optB88-vdW//r2SCAN+rVV10 run on amorphous Si2N2O with 1.7 NH2, 3.4 OH and 3.4 NH per nm², (dimethylamino)trimethylsilane adsorbed, 1.18 nm² cell (remark: not checked against measurements; one patch of a glass that a learned potential made; the slab has a lower form) finished: molecular adsorption energy (negative if bound) = -0.94 eV
optB88-vdW//r2SCAN+rVV10 run on amorphous SiO2 with 4.1 OH/nm², TiCl4 adsorbed on a full inhibitor layer of bis(dimethylamino)dimethylsilane (bound by SiMe2(NMe2)2 + H* → SiC4H12N* + C2H7N; 2.1 per nm²), less one molecule per cell,, surface cell area 1.45 nm² (remark: not checked against measurements; one patch of a glass that a learned potential made; the reference layer relaxed to a lower form; the slab has a lower form) finished: molecular adsorption energy (negative if bound) = -0.51 eV
rev-vdW-DF2//r2SCAN+rVV10 run on amorphous TiO2 with 4.1 OH per nm², tricarbonyl(trimethylenemethane)ruthenium adsorbed on a full inhibitor layer of butanethiol (bound by BuSH + OH* → C4H9S* + H2O; 2.7 per nm²), less one molecule per cell,, 1.46 nm² cell (remark: not checked against measurements; one patch of a glass that a learned potential made) finished: molecular adsorption energy (negative if bound) = -0.53 eV
r2SCAN+rVV10 run on clean Mo(110) surface, butylamine adsorbed, surface cell area 1.12 nm² finished: molecular adsorption energy (negative if bound) = -1.66 eV
optB88-vdW//r2SCAN+rVV10 run on AlN(0001), with NH2 on three in four of the top Al atoms and NH3 on the rest, tricarbonyl(cycloheptatriene)molybdenum adsorbed, 1.00 nm² cell (remark: not checked against measurements; the polar slab has an unscreened field) finished: molecular adsorption energy (negative if bound) = -0.82 eV
rev-vdW-DF2//r2SCAN+rVV10 run on bare Cu(111), tricarbonyl(trimethylenemethane)ruthenium adsorbed on a full inhibitor layer of benzenethiol (bound by PhSH → C6H5S* + ½ H2; 5.4 per nm²), less one molecule per cell,, 1.48 nm² cell (remark: not checked against measurements) finished: molecular adsorption energy (negative if bound) = -0.36 eV
optB88-vdW//r2SCAN+rVV10 run on clean Ru(0001) surface, AlCl3 adsorbed on a full inhibitor layer of (dimethylamino)trimethylsilane (bound by SiMe3(NMe2) → SiC5H14N* + ½ H2; 1.9 per nm²), surface cell area 1.57 nm² (remark: not checked against measurements; the inhibitors move aside, over an unknown barrier) finished: molecular adsorption energy (negative if bound) = -1.48 eV
optB88-vdW//r2SCAN+rVV10 run on W(110) surface covered by half a monolayer of oxygen on triply coordinated sites in a (2×1) pattern, H2 adsorbed, surface cell area 1.13 nm² (remark: not checked against measurements) finished: molecular adsorption energy (negative if bound) = -0.07 eV
optB88-vdW//r2SCAN+rVV10 run on bare TiN(100), tetrakis(dimethylamido)zirconium adsorbed on a full inhibitor layer of acetylacetone (enol) (bound by Hacac → C5H7O2* + ½ H2; 3.4 per nm²), less one molecule per cell,, 1.78 nm² cell (remark: not checked against measurements) finished: molecular adsorption energy (negative if bound) = -0.90 eV
HSE06-D3(BJ)//r2SCAN+rVV10 run on amorphous HfO2 with 6.7 OH/nm², tetrakis(dimethylamido)hafnium adsorbed on a full inhibitor layer of benzenethiol (bound by PhSH + OH* → C6H5S* + H2O; 4.2 per nm²), surface cell area 1.19 nm² (remark: not checked against measurements; one patch of a glass that a learned potential made) finished: molecular adsorption energy (negative if bound) = -0.83 eV
ωB97M-V//r2SCAN+rVV10 run on amorphous Al2O3 with 7.2 OH per nm², H2 adsorbed on a full inhibitor layer of (dimethylamino)trimethylsilane (bound by SiMe3(NMe2) + H* → SiC3H9* + C2H7N; 2.7 per nm²), 1.11 nm² cell (remark: r2SCAN+rVV10 missed its lab check on layers' densities and losses; one patch of a glass that a learned potential made; the slab has a lower form) finished: molecular adsorption energy (negative if bound) = -0.13 eV
optB88-vdW//r2SCAN+rVV10 run on amorphous Si3N4 surface with 4.3 NH2 nm⁻² and 4.3 NH nm⁻², RuO4 adsorbed on a full inhibitor layer of octylphosphonic acid (bound by OctPO3H2 + NH2* → PC8H18O3* + NH3; 4.3 per nm²), less one molecule per cell,, surface cell area 1.16 nm² (remark: not checked against measurements; one patch of a glass that a learned potential made; the reference layer relaxed to a lower form; the slab has a lower form) finished: molecular adsorption energy (negative if bound) = -0.46 eV
rev-vdW-DF2//r2SCAN+rVV10 run on clean Co(0001) surface, bis(ethylcyclopentadienyl)ruthenium adsorbed on a full inhibitor layer of 3-hexyne (bound by hexyne → C6H9* + ½ H2; 3.4 per nm²), surface cell area 1.47 nm² (remark: not checked against measurements) finished: molecular adsorption energy (negative if bound) = -0.63 eV